Calculated properties

Q: What does rev-vdW-DF2 give for the band of the torsion of OH bonded to Si (one mode per cell) at the reacting site after the step O-HfCl(OH)2* + H2O → O-Hf(OH)3* + HCl (earlier: HfCl4 binds at O-H and loses Cl as HCl, then H2O replaces the grafted group's Cl with OH, releasing HCl (twice)) on (101)-oriented alpha-cristobalite SiO2 with 4.9 Q3 Si-OH surface sites per nm² (1.6 nm² cell) (remark: not checked against measurements; the product may have lower forms)?
A: The infrared intensity per cell for polarization perpendicular to the surface is 26 km/mol.

Task: estimate the DFT (PBEsol) result for the band of the Mo-O stretch of O bonded to Mo and W (mixed with the W-O stretch of O bonded to Mo and W; one mode per cell) at the reacting site before the step MoO2Cl* → MoO2* + Cl* (earlier: MoO2Cl2 dissociates at its bond to Cl) on bare W(110) (1.1 nm² cell) (remark: such values missed their lab check in r2SCAN+rVV10; other bonds also changed, which the equation doesn't show).
Answer: harmonic wavenumber 646 cm^-1

Task: estimate the rev-vdW-DF2 result for an ordered monolayer of the sulfonic acid C6H6O3S (R-SO3H → RSO3* + H*, R = phenyl, H* on a surface anion) on bare tetragonal SrTiO3(001), SrO-ended (4.95 molecules per nm², 3 per cell) (remark: this kind of calculation missed its lab check; includes a rearrangement of the surface).
Answer: coating thickness t (highest atom of the surface before coating to highest atom of the monolayer, H ignored) 7.2 angstrom

Task: estimate the DFT (PBEsol) result for polar orthorhombic (Pca21) HfO2 with La on 6.25% of the cation sites and compensating vacancies on 1.56% of the O sites ((001) film at -1% biaxial strain, one quasi-random Hf30La2O63 cell, lowest unconstrained path found for polarization reversal in 32 formula units) (remark: not checked against measurements).
Answer: ferroelectric switching energy barrier 31.5 meV per formula unit

Task: estimate the r2SCAN on r2SCAN+rVV10 geometries result for a Mg atom (in C5H5Mg; bonded to 5 C, and to 3 O of the surface) of the adsorbed product of the step O-H* + MgCp2 → O-Mg(C5H5)* + CpH on OH-terminated anatase TiO2(001) (4.7 terminal OH nm⁻²) (coverage 0.78 per nm²) (remark: the real surface's full reconstruction is left out; the product may have lower forms).
Answer: Bader effective charge of magnesium in the ground state 1.69 e, Bader charge on Mg in the core-hole state, including the charge of the hole 2.25 e and core-hole-induced increase in the adsorbate's Bader electron count (overestimates CT) 0.21

Task: estimate the binary-encounter-Bethe (BEB) theory on G0W0 levels//ωB97X-D3(BJ) result for gaseous NbCl5(NHMe2) (name: pentachloro(dimethylamine)niobium) (remark: not checked against measurements).
Answer: maximum total ionisation cross section by electron impact 30.7 Å² and peak position of the electron-impact ionization cross section 70 eV

Task: estimate the r2SCAN+rVV10 with HSE06 band edges result for Zn-site Ga in tetragonal ordered Mg0.5Zn0.5Se (space group P-4m2) (an ordered alloy) (remark: a further charge may be stable; this method missed its lab check).
Answer: maximum stable charge state 1 e and lower limit of the stable charge states 0.00 e

Q: What does HSE06 hybrid DFT give for Nb-site Ag in ferroelectric lithium metaniobate (space group R3c)?
A: The nearest-neighbour Ag–O distance, charge state -2 is 2.09 angstrom, the displacement of Ag from the lattice site in charge state -2 is 0.10 angstrom, the nearest-neighbour Ag–O distance, charge state -3 is 2.10 angstrom, the displacement of Ag from the lattice site in charge state -3 is 0.07 angstrom, the nearest-neighbour Ag–O distance, charge state -4 is 2.21 angstrom and the displacement of Ag from the lattice site in charge state -4 is 0.09 angstrom.

Q: What does r2SCAN meta-GGA give for Ga-site B next to interstitial N in α-gallium mononitride (charge -1, Cs symmetry, local vibrational mode: the 7th highest of 10, mostly of atoms other than the defect's B and N, in a phonon gap) (remark: its lab check passed, but had no case like this)?
A: The harmonic wavenumber is 494 cm^-1, the harmonic LVM frequency for ¹⁰B instead of ¹¹B at the defect B site is 497 cm^-1 and the localised-mode wavenumber in the harmonic approximation for ¹⁵N rather than ¹⁴N on the defect's N site is 493 cm^-1.

Q: What does r2SCAN-D4/SMD//B3LYP-D4 give for F⁻-mediated hydrolysis of the Si–O linkage in the SiO2 model compound Si(OSiH3)3-OH under aqueous conditions (3 further explicit waters, etchant at 1 mol/L, associative path) (remark: this method missed its lab check)?
A: The Gibbs free energy barrier at 25 °C (largest rise from the reactants or any preceding minimum) is 58.2 kJ/mol and the decadic logarithm of the Eyring–Polanyi rate per bond in s⁻¹ at 25 °C with etchant at 1 mol dm⁻³ is 2.6.

Q: What does r2SCAN+rVV10//rev-vdW-DF2 give for the reaction SiH3CH3* → CH3* + SiH3* on Si-terminated CoSi2(111) precovered with 0.7 iPr-dad per nm² (1.49 nm² cell, iPr-dad: 1,4-diisopropyl-1,4-diazabutadiene) (remark: the same calculation in rev-vdW-DF2 missed its lab check on clean surfaces' barriers; the clean surface's cell may differ in width)?
A: The change in transition-state energy from the clean surface, with both energies relative to the gas is 0.18 eV.

Task: estimate the rev-vdW-DF2 result for the reaction Al(N(CH3)2)2* + RuCl4* → Al(N(CH3)2)2Cl* + RuCl3* on Al/Ru-terminated RuAl(110) (remark: this method puts whole depositions too far uphill).
Answer: reaction energy at infinite separation of the adsorbed species -0.10 eV

Q: What does r2SCAN+rVV10 give for C2H4 adsorbed on bare Cu(100) (coverage 0.99 per nm², intact) (remark: this method missed its lab check)?
A: The adsorption energy E_ads (negative = exothermic) is -0.77 eV.

Q: What does PBE0-D3(BJ)//ωB97X-D3(BJ) give for the protonolysis reaction Al(CH3)3(g) + CH3CH2OH(g) → Al(CH3CH2O)(CH3)2(g) + CH4(g) (remark: the same calculation in ωB97M-V missed its lab check on activation energies)?
A: The activation enthalpy at 298 K relative to the separated reactants on the singlet surface is -31.1 kJ/mol.

Task: estimate the HSE06 ΔSCF on r2SCAN geometries result for Hf-site In next to Hf-site Si in baddeleyite-type hafnium(IV) oxide (charge -1, atom: O with 1 Si at 1.63 Å, 1 Hf at 2.04 Å and 1 In at 2.23 Å, 1.6 Å from the defect) (remark: such values missed their lab check).
Answer: O 1s core-level shift relative to the same site in the perfect crystal 0.59 eV and O 1s core-level binding energy shift relative to the average over O sites in the perfect crystal 0.33 eV

Task: estimate the r2SCAN+rVV10 result for a wurtzite AlN(0001) capacitor with short-circuited Pt(111) electrodes (8 cation planes thick, fcc Pt strained to fit the film, abrupt single-domain model, with 1 N removed and 1 O added for each outermost cation at its top interface, polarized away from the top interface) (remark: not checked against measurements; an electrode reconstructed; an electrode reconstructed in the reference capacitor; includes any change in the interface's reconstruction).
Answer: uncorrected N-exchange energy of the interface with respect to the stoichiometric interface, N2 and O2 at 0 K -3.18 eV per N replaced

Q: What does ωB97M-V/SMD//B3LYP-D4 with no outer waters and a literature proton hydration energy give for the aqueous equilibrium [Cd(C4H4O6)(H2O)5] ⇌ [Cd(C4H4O6)(OH)(H2O)2]⁻ + 2 H2O + H⁺ (ligand, in any protonation state: L-tartrate) (remark: this method missed its lab check; the method's mean absolute error on like measurements is 4.1 log units)?
A: The dissociation constant (pKa, 25 °C) is 8.8 and the standard reaction free energy ΔG° at 25 °C is 50.3 kJ/mol.

Task: estimate the optB88-vdW//rev-vdW-DF2 result for adsorbed Si2Cl6 on the Si-terminated (10-12) surface of TaSi2 at a preadsorbed Si coverage of 11.8 atoms nm⁻² (1.53 nm² cell) (remark: the same calculation in rev-vdW-DF2 missed its lab check on clean surfaces).
Answer: E_ads (negative if bound) -0.87 eV and ΔΔE_ads vs. clean surface (positive = weaker binding) -0.20 eV

Q: What does HSE06 hybrid DFT give for an interstitial N atom in 2H-molybdenum(IV) telluride (space group P63/mmc) (with the pure elements as reservoirs) (remark: a lower state may be missing; not checked against measurements)?
A: The formation energy with the Fermi level at midgap is 2.40 eV, the equilibrium charge state for a mid-gap Fermi level is 0.00 e, the E_form at the VBM (q = +1) is 2.03 eV and the E_form at the VBM (q = 0) is 2.40 eV.

Q: What does DD-r2SCAN give for Si-site B next to Si-site P in orthorhombic disilicon dinitride oxide (Si2N2O) (space group Cmc21) (in its lowest form at each charge) (remark: the supercell may bias an open shell's anisotropy; not checked against measurements)?
A: The biaxial strain coefficient of the formation energy ((001) plane, tensile strain positive) in charge state +1, Fermi energy at the valence-band maximum is 295 meV/% and the ∂E_form/∂ε for [100] uniaxial loading with free lateral relaxation, tensile strain positive, charge +1, Fermi energy at the VBM is 134 meV/%.

Q: What does HISS give for a single H trapped at an O vacancy in amorphous In–Ti–O with an In:Ti cation ratio of 5:1 (Fermi level at the conduction band minimum, against ½O2 and ½H2) (remark: a learned potential made the glass; not checked against measurements; single trapped electrons weren't searched, and may be lower in hybrids; some of its traps are shallow in r2SCAN, and may ionise in a larger cell; at some sites another trap is over 1 eV lower)?
A: The standard deviation of the defect formation energy across sites (q = -1) is 0.82 eV.

Task: estimate the r2SCAN+rVV10//rev-vdW-DF2 result for the reaction Ni(EtCp)2* → Ni(cyclo[C(CHCH3)CHCHCHCH])(EtCp)* + H* on Al/Ni-terminated NiAl(110) precovered with 21.9 Ni per nm² (1.64 nm² cell) (remark: the same calculation in rev-vdW-DF2 missed its lab check on clean surfaces' barriers; may include the slab's own magnetism; the program warned about an electronic state; it binds differently on the clean surface).
Answer: change in transition-state energy from the clean surface, with both energies relative to the gas -1.63 eV

Q: What does HSE06 ΔSCF on r2SCAN geometries give for As on Si's site next to B on Si's site in 4H-SiC (space group P63mc) (4H polytype, charge 0, on the Si site with 4 C at 1.88 to 1.89 Å and the Si site with 4 C at 1.89 to 1.90 Å, atom: As with 4 C at 1.93 to 1.94 Å, part of the defect) (remark: such values missed their lab check)?
A: The As 3d BE shift referenced to the arsenic-on-silicon defect with charge +1 is -0.52 eV.

Q: What does DFT (PBEsol) give for interstitial Al at the Σ5 (310)[001] symmetric tilt grain boundary in rock-salt TiN (one solute atom per 0.57 nm²) (remark: not checked against measurements)?
A: The Rice-Wang strengthening energy per solute atom (positive = strengthening, negative = embrittling), solute in its most stable site on either fracture surface is -1.75 eV.